Lu9W4Mn (P63/mmc); GGA-PBE; length of lattice vector a 9.284 Å; cell length c 8.738 Å
scandium(III) phosphate (I-4), +1.6% isotropic strain within the (001) plane; PET-OMAD-S (machine-learned potential) (remark: without LO-TO splitting); highest-frequency Γ mode without LO–TO splitting 1056 cm-1
Mg<sub>4</sub>ScY<sub>3</sub> (Im-3m); GGA-PBE; K<sub>0</sub> 43 GPa
ScInN<sub>2</sub> (Pna2<sub>1</sub>); GGA-PBE; computed E<sub>g</sub> 2.01 eV
GaInNi<sub>4</sub>Mn<sub>2</sub> (R-3m), uniaxial ε_[1-100] = -3.6%, ε<sub>⊥</sub> = 0; GGA-PBEsol; mean nearest-neighbour distance 2.412 Å; shortest Mn–neighbor distance in the first coordination shell 2.395 Å; longest Mn bond length in the first coordination shell 2.919 Å
GeSiO<sub>4</sub> (P2<sub>1</sub>), uniaxial [100] strain of -3%; GGA-PBEsol; computed min. direct gap 4.145 eV
rock-salt titanium(III) nitride, uniaxial ε_[001] = +3%, ε<sub>⊥</sub> = 0; r²SCAN; N(E) within ~0.2 eV of E<sub>F</sub> 0.429 states/eV per atom; average v<sub>F</sub> 6.979 10⁵ m/s; E(ε) − E(0) 13.36 meV atom⁻¹; uniaxial stress (tension positive) 15.13 GPa
AlGa<sub>3</sub>PAs<sub>3</sub> (Amm2), uniaxial [010] strain of +1.6%; PET-OMAD-S (machine-learned potential); atomic volume 22.3 A^3/atom